{"compound": "MgCdZr2Zn2", "space_group": "Imma", "method": "PBEsol", "electronic density of states near the Fermi level (within about 0.4 eV) [states/eV per atom]": 0.533, "VRH shear modulus G [GPa]": 39.77, "Young's modulus (Voigt–Reuss–Hill average) [GPa]": 102.3, "largest normal-mode wavenumber at the simulation cell's Brillouin-zone center [cm-1]": 245.4, "ΔE_mix vs. P4/nmm MgZrZn and P4/nmm CdZrZn [meV atom⁻¹]": -25.73, "Poisson's ratio (Voigt–Reuss–Hill average)": 0.286}
{"compound": "In3Al2GaSb6", "space_group": "C2/m", "method": "PBEsol", "electronic density of states near the Fermi level (within about 0.4 eV) [states/eV per atom]": 0.526, "VRH shear modulus G [GPa]": 20.76, "Young's modulus (Voigt–Reuss–Hill average) [GPa]": 55.87, "Poisson's ratio (Voigt–Reuss–Hill average)": 0.345, "longitudinal sound speed in the polycrystalline material [km/s]": 3.658, "speed of sound (shear waves, polycrystal) [km/s]": 1.778}
{"compound": "Ba6SrCa2Zn3", "space_group": "Cmm2", "system": "+1.5% biaxial strain in the (001) plane", "method": "r²SCAN", "electronic density of states near the Fermi level (within about 0.4 eV) [states/eV per atom]": 1.137, "average in-plane stress (tensile positive) [GPa]": 0.443}
{"compound": "NbV2Al", "space_group": "I4/mmm", "method": "r²SCAN+rVV10", "electronic density of states near the Fermi level (within about 0.4 eV) [states/eV per atom]": 0.775, "ΔE_mix vs. P4/mmm V3Al and P4/mmm Nb3Al [meV atom⁻¹]": 56.45}